DFT results

1. pristine (111) facet of Rh, ordered monolayer of the alkyne C10H18 (R-C≡CH → RCC* + ½ H2, R = octyl), packing density 4.02 molecules/nm², 1 per supercell: optB88-vdW on rev-vdW-DF2 geometries (remark: not checked against measurements) reaction energy per molecule (from the uncoated surface and the gas, negative if favourable) -2.74 eV
2. Ge(111) with a full monolayer of atomic H in atop positions, ordered monolayer of the alkene C12H7F17 (Ge-H* + R-CH=CH2 → Ge-CH2CH2R*, R = 1H,1H,2H,2H-perfluorodecyl), packing density 2.41 molecules/nm², 1 per supercell: optB88-vdW on rev-vdW-DF2 geometries (remark: not checked against measurements) reaction energy per molecule (from the uncoated surface and the gas, negative if favourable) -2.31 eV
3. pristine (110) facet of Mo, ordered monolayer of the carboxylic acid C12H22O2 (R-COOH → RCOO* + ½ H2, R = undec-10-enyl), packing density 4.77 molecules/nm², 1 per supercell: rev-vdW-DF2 (remark: not checked against measurements; a carboxylate has bent over, and binds through its carbon too) reaction energy per molecule (from the uncoated surface and the gas, negative if favourable) -3.13 eV, reaction energy per area (from the uncoated surface and the gas, negative if favourable) -14.9 eV/nm²
4. pristine (110) facet of Cu, ordered monolayer of the amine C8H19N (R-NH2 → RNH2*, R = octyl), packing density 3.72 molecules/nm², 1 per supercell: r2SCAN+rVV10 on rev-vdW-DF2 geometries (remark: not checked against measurements; a thicker slab binds a little more weakly) reaction energy per molecule (from the uncoated surface and the gas, negative if favourable) -1.62 eV
5. bare (100)-oriented ZrN surface, ordered monolayer of the phosphonic acid C12H27O3P (R-PO(OH)2 → RPO3H* + ½ H2, R = dodecyl), packing density 3.18 molecules/nm², 1 per supercell: optB88-vdW on rev-vdW-DF2 geometries (remark: not checked against measurements) reaction energy per molecule (from the uncoated surface and the gas, negative if favourable) -5.38 eV
6. pristine (111) facet of Ir, ordered monolayer of the thiol C7H8S (R-SH → RS* + ½ H2, R = benzyl), packing density 4.49 molecules/nm², 2 per supercell: r2SCAN+rVV10 on rev-vdW-DF2 geometries (remark: not checked against measurements; a thicker slab probably binds a little more strongly) reaction energy per molecule (from the uncoated surface and the gas, negative if favourable) -2.20 eV
7. bare rutile TiO2(110), ordered monolayer of the sulfonic acid C6H6O3S (R-SO3H → RSO3* + H*, R = phenyl, H* on a surface anion), 2.61 molecules per nm², 1 per cell: BEEF-vdW on rev-vdW-DF2 geometries (remark: not checked against measurements; sensitive to the slab's thickness) reaction energy per molecule (from the uncoated surface and the gas, negative if favourable) -1.91 eV
8. bare (100)-oriented TiN surface, ordered monolayer of the carboxylic acid C13H23F3O2 (R-COOH → RCOO* + ½ H2, R = 12,12,12-trifluorododecyl), packing density 4.48 molecules/nm², 2 per supercell: optB88-vdW on rev-vdW-DF2 geometries (remark: not checked against measurements) reaction energy per molecule (from the uncoated surface and the gas, negative if favourable) -3.88 eV
9. bare (10-10)-oriented AlN surface, ordered monolayer of the amine C8H19N (R-NH2 → RNH2*, R = octyl), packing density 4.32 molecules/nm², 2 per supercell: optB88-vdW on rev-vdW-DF2 geometries (remark: not checked against measurements; protons moved, so the layer isn't quite the equation's product) reaction energy per molecule (from the uncoated surface and the gas, negative if favourable) -3.34 eV
10. bare NiAl(110), ordered monolayer of the carboxylic acid C19H38O2 (R-COOH → RCOO* + ½ H2, R = octadecyl), 4.33 molecules per nm², 1 per cell: rev-vdW-DF2 (remark: not checked against measurements) reaction energy per molecule (from the uncoated surface and the gas, negative if favourable) -3.00 eV, reaction energy per area (from the uncoated surface and the gas, negative if favourable) -13.0 eV/nm², work function of the uncoated surface 4.90 eV
11. bare w-ZnO(10-10), ordered monolayer of the carboxylic acid C7HF5O2 (R-COOH → RCOO* + H*, R = pentafluorophenyl, H* on a surface anion), packing density 2.98 molecules/nm², 1 per supercell: r2SCAN+rVV10 on rev-vdW-DF2 geometries (remark: not checked against measurements) reaction energy per molecule (from the uncoated surface and the gas, negative if favourable) -3.07 eV
12. clean (-111) surface of monoclinic ZrO2, ordered monolayer of the amine C10H6F17N (R-NH2 → RNH2*, R = 1H,1H,2H,2H-perfluorodecyl), packing density 2.25 molecules/nm², 1 per supercell: rev-vdW-DF2 (remark: not checked against measurements) reaction energy per molecule (from the uncoated surface and the gas, negative if favourable) -1.99 eV, reaction energy per area (from the uncoated surface and the gas, negative if favourable) -4.5 eV/nm²
13. bare (110)-oriented RuAl surface, ordered monolayer of the amine C4H11N (R-NH2 → RNH2*, R = butyl), packing density 3.99 molecules/nm², 1 per supercell: BEEF-vdW on rev-vdW-DF2 geometries (remark: not checked against measurements; r2SCAN+rVV10's magnetism here may be an artefact) reaction energy per molecule (from the uncoated surface and the gas, negative if favourable) -0.85 eV, work function of the uncoated surface 4.91 eV
14. bare Pt(111), ordered monolayer of the phosphonic acid C4H11O3P (R-PO(OH)2 → RPO3* + H2, R = butyl), 3.75 molecules per nm², 1 per cell: optB88-vdW on rev-vdW-DF2 geometries (remark: not checked against measurements) reaction energy per molecule (from the uncoated surface and the gas, negative if favourable) -0.25 eV
15. pristine (111) facet of Ag, ordered monolayer of the alkyne C10H18 (R-C≡CH → RCC* + ½ H2, R = octyl), packing density 3.97 molecules/nm², 2 per supercell: BEEF-vdW on rev-vdW-DF2 geometries (remark: not checked against measurements) reaction energy per molecule (from the uncoated surface and the gas, negative if favourable) -0.12 eV, work function of the uncoated surface 4.67 eV
16. bare (10-10)-oriented GaN surface, ordered monolayer of the alcohol C8H18O (R-OH → RO* + H*, R = octyl, H* on a surface anion), packing density 3.04 molecules/nm², 1 per supercell: r2SCAN+rVV10 on rev-vdW-DF2 geometries (remark: not checked against measurements) reaction energy per molecule (from the uncoated surface and the gas, negative if favourable) -3.22 eV